formula & symmetry & system & functional & remark & result \\
\hline
LaAt$_3$ & - & I replacing At (I$_{At}$) (2-fold site) in a sheet, 1 out of 24 & HISS & - & ionization energy 6.37 eV \\
La3Te2S & P-3m1 & - & DFT (LDA) & - & density of states within about 0.2 eV of the Fermi level 0.616 states/eV per atom \\
Hf$_4$ZnInN$_2$ & P$\bar{6}$m2, #187 & neutral Hf-site vacancy (V$_{Hf}$) (site 2 of 2), 32 atoms per supercell & r2SCAN+SOC & - & density of states within about 0.4 eV of the Fermi level 0.365 states/eV per atom \\
TiPt$_2$Cu (110) surface & P4/mmm, #123 & thickness t = 9.1 Å & DFT (LDA) & - & density of states within about 0.2 eV of the Fermi level 0.415 states/eV per atom \\
YRh$_5$SnP$_2$ & P4/mmm, #123 & Ga replacing Sn (Ga$_{Sn}$), 1 out of 4 & SG4 & doubtful: it includes the strain energy of another functional's geometry & substitution energy 0.50 eV \\
Ti$_3$Cu$_4$Si$_2$ (10$\bar{1}$0) surface & P$\bar{6}$2m, #189 & thickness t = 20.9 Å & HISS & - & work function 3.56 eV \\
gamma′-TiCo$_3$ & - & - & DFT-PBEsol & - & density of states within about 0.4 eV of the Fermi level 1.354 states/eV per atom \\
LaYGa2Al2 & P-3m1 & (11-20) surface, 6.4 Å film & hybrid DFT (HSE06) & - & work function 4.00 eV \\
NbPt$_2$Pd$_6$ & C2/m, #12 & - & r2SCAN+D3(BJ) & - & volume 14.9 Å³ per atom \\
TiGe$_3$O$_8$ & Pmmm, #47 & - & DD-RSH-CAM & - & computed widest gap near the Fermi level 4.492 eV; computed gap between filled and empty levels 4.492 eV \\
MgCd$_2$Se$_3$ (100) surface & C2/m, #12 & thickness t = 11.8 Å & DFT (r2SCAN) & - & electron affinity 4.13 eV \\
CoPt$_2$Cu (100) surface & I4/mmm, #139 & thickness t = 7.6 Å & DFT (r2SCAN) & - & work function 5.11 eV \\
TiIr$_2$Ga & P4/mmm, #123 & Al replacing Ga (Al$_{Ga}$), 1 out of 8 & DFT-PBEsol & - & density of states within about 0.4 eV of the Fermi level 0.518 states/eV per atom \\
K4SnPbSe2Te2 & Pm & - & PET-OMAD-S (machine-learned potential) & - & volume 39.3 Å³ per atom \\
La3RuSn & - & (010) film, about 7 Å thick (on the ordered crystal's own axes), with Ce for the outermost La & DFT-PBEsol & - & density of states within about 0.2 eV of the Fermi level 2.011 states/eV per atom; spin polarisation near the Fermi level 37.94 %; largest spin moment on one atom 0.309 μB \\
Ta$_2$Mn (001) surface & I4/mmm, #139 & thickness t = 19.3 Å & hybrid DFT (HSE06) & - & computed band gap 0.00 eV \\